## Ga₄AlBAs₆ in P3m1
r²SCAN results
density: 4.975 g/cm³
mean distance to the nearest neighbour: 2.355 Å
lattice constant a: 3.917 Å
lattice constant c: 19.25 Å
mean distance from the As site to its first shell of neighbours: 2.400 Å

## Sr₂Zn₃Al intermetallic in P6̄m2, -1% biaxial strain in the (11-20) plane
GGA-PBEsol results
computed band gap: 0.00 eV

## Sr₂In₂S₅ (strontium indium sulfide) in Ima2
GGA-PBEsol results
formation energy: -1.26 eV/atom

## Nb₄W₅ intermetallic in I4/mmm
GGA-PBEsol results
volume: 16.4 Å³/atom

## CrAu₃ intermetallic in Pm3̄m
PET-OMat-S (machine-learned potential) results
bulk modulus: 118 GPa

## CuAg₃Mo₂Te₈ (copper silver molybdenum telluride) in F222, -1% biaxial strain in the (010) plane
rev-vdW-DF2 results
volume: 30.1 Å³/atom

## Cu₂S₃ (copper sulfide) in R3̄m
DFT-LDA results
volume: 14.2 Å³/atom

## Ag₃CuS₂ (silver copper sulfide) in I4₁/a, -1.6% biaxial strain in the (001) plane
r²SCAN results
electron effective mass: 0.48 m_e